Calculated properties

According to rev-vdW-DF2, B absorbed interstitially just under the Si-terminated (111) surface of TiSi2 (C54) (axes a < b < c, 1.5 B atoms/nm², most stable site 2.15 to 4.3 Å deep) (remark: the clean surface is partly reconstructed) has a B vibrational frequency (lowest of three modes, frozen lattice) of 452 cm-1, a frequency ν of the second stiffest of the three localized B modes with the host held fixed of 616 cm-1 and a frozen-host frequency of the hardest of the three vibrational modes of the boron atom of 628 cm-1.